Simulation summary

A 2D form of SnNiBr$_6$ in R3 (2-layer-thick film) was studied in rev-vdW-DF2, where its maximum spin magnetic moment on a single atom equals 1.337 μ_B.
Within DFT (r2SCAN), ThCr2Si2-type Ru$_2$BaAs$_2$(101) (4.0 Å thick) is found to have an ionization energy of 4.32 eV.
Substitutional Ag on the Ni site (site 4 of 6) in Ni$_8$GeSi$_7$ in Cm (Ag doping level: 12.5%) was studied in DFT (r2SCAN) (remark: doubtful), where its unit-cell edge length b equals 6.753 angstrom.
Within DFT-PBE, substitutional O on the N site in Ta$_6$CN$_2$ in P$\bar{3}$1m (1 out of 6) is found to have an a of 5.346 angstrom, a c lattice constant of 4.958 angstrom, an average distance from the impurity site to the 6 nearest atoms of 2.207 angstrom and a ΔV/V (per-atom volumes) of 0.216 %.
Substitutional H on the O site (2-fold site) in ZrHfSr$_2$O$_6$ in I4/m (1 out of 18) was studied in SevenNet-l3i5+D3(BJ) (machine-learned potential), where its substitutional energy equals 5.31 eV.
GaIn$_2$As$_3$(100) in I$\bar{4}$m2 (4.2 Å thick) was studied in HSE03, where its ionization energy equals 5.34 eV.
β-SbO$_2$(001) in C2/c (3.9 Å thick) was studied in DFT-PBEsol, where its work function φ equals 6.12 eV.
The (11-20) surface of Pb5SeTe4 in R-3m (9.0 Å film) was studied in MACE-MPA-0 (machine-learned potential), where its surface energy per unit area equals 0.20 J/m2.